Simulation summary

At the DFT-r2SCAN level, a (10-10)-oriented 312 MAX phase SnTi3C2 surface shows a surface energy of 1.9 J/m².

At the DFT-PBEsol level, a (111)-oriented Al6Co surface (space group Cmcm, orthorhombic) (no spin) shows a work function of 4.2 eV.

At the Ziman's formula (on r2SCAN's electron-phonon coupling, with PBEsol's spin-orbit correction) level, CuPtSr2 (space group P2_1/m, monoclinic) shows a rise of the phonon-limited resistivity with temperature at 300 K in r2SCAN, with any correction for spin-orbit coupling of 0.344 % per K.

According to phonons alone in r2SCAN, at 300 K, CrB-type niobium monoboride has a mean free path of electrons at 300 K in r2SCAN, with any correction for spin-orbit coupling of 16.2 nm and a phonon-limited resistivity at 300 K in r2SCAN, with any correction for spin-orbit coupling of 9.69 μΩ cm.

At the DFT-r2SCAN level, PdMg3 (space group P6_3/mmc, hexagonal) shows a density of 3.84 g/cm³, an energy above competing phases of 26 meV/atom, a cohesive energy of 2.70 eV/atom and a states at Fermi level of 0.46 per eV per atom.

At the DFT-r2SCAN level, Ba2KAs (space group P-3m1, trigonal) shows a volume of 59 Å³ per atom.

According to DFT-r2SCAN, NiSrSi (space group P-6m2, hexagonal) has a volume of 22 Å³ per atom.

According to DFT-HSE06, InCdPS (space group R3m, rhombohedral) has a formation energy of -0.5 eV per atom.

At the DFT-HSE06 level, Föppl-structure dilithium peroxide shows a lattice thermal conductivity in its best direction at 300 K by the Boltzmann equation in HSE06 of 5.21 W/(m K).

According to Boltzmann equation in r2SCAN, In3Ba3N5 (space group C2/c, monoclinic) has a share of the lattice thermal conductivity that is tunnelling between modes at 300 K by the Boltzmann equation in r2SCAN of 34.98 % and a mean width of the phonons, as a share of their frequency, in r2SCAN at 300 K of 3.1 %.

At the DFT-r2SCAN level, a (301)-oriented Cu4Pd8La surface (space group I4/mmm, tetragonal) shows a surface energy of 1.6 J/m².

At the r2SCAN+U level, V3BaO8 (space group P2_1/m, monoclinic) shows a Debye mean of the sound speeds of 3.01 km/s, a highest sound speed in any direction of 6.44 km/s, a lowest sound speed in any direction of 1.79 km/s, an acoustic impedance of a polycrystal of 22.4 MRayl and a least lattice thermal conductivity at 300 K by Cahill's model of 0.94 W/(m K).

According to DFT-r2SCAN, Al7Mg6 (space group R-3m, rhombohedral) (temperature: 300) (remark: without scattering by electrons; metallic, and in good metals electrons carry most of the heat; the lattice part leaves out scattering by electrons, so may be too high) has a lattice thermal conductivity in its best direction at 300 K by the Boltzmann equation in r2SCAN of 2.77 W/(m K), a mean lattice thermal conductivity with one isotope of each element at 300 K by the Boltzmann equation in r2SCAN of 2.69 W/(m K), a lattice thermal conductivity along a at 300 K by the Boltzmann equation in r2SCAN of 2.77 W/(m K), a lattice thermal conductivity along b at 300 K by the Boltzmann equation in r2SCAN of 2.77 W/(m K) and a lattice thermal conductivity along c at 300 K by the Boltzmann equation in r2SCAN of 2.44 W/(m K).

According to DFT-HSE06, ordered MgGe0.5Si0.5N2 (space group I-42m, tetragonal) has a calculated band gap of 3.5 eV.

At the DFT-r2SCAN level, Cu15Ca2Li2 (space group R-3m, rhombohedral) shows a width of the hyperbolic range of photon energy of 0.00 eV, a chroma C* of 7, a lightness L* of 83.4, a redness a* of 5, a yellowness b* of 5 and a least plasma energy over polarisations of 5.10 eV.

At the DFT-r2SCAN level, TiSc3O6 (space group R-3, rhombohedral) shows a density of 3.97 g/cm³, an energy above competing phases of 24 meV/atom and a cohesive energy of 7.04 eV/atom.